First-principles data

DFT (r2SCAN) predicts that Cu₂MnInS₄ (copper manganese indium sulfide) in I-42m has an occupation n_3d per Cu atom of 9.6, a centroid of the occupied Cu 3d PDOS (EF = 0) of -2.05 eV, an occupation n_3d per Mn atom of 5.3, a centroid of the occupied Mn 3d PDOS (EF = 0) of -2.96 eV, an occupation n_5s per In atom of 1.0 and a centroid of the occupied In 5s PDOS (EF = 0) of -7.09 eV.
r2SCAN+U+rVV10 gives K₃Mo₂Br₉ (potassium molybdenum bromide) in P6₃/m an energy above the convex hull of 0.0 meV atom⁻¹ and a crystal density of 3.90 g/cc.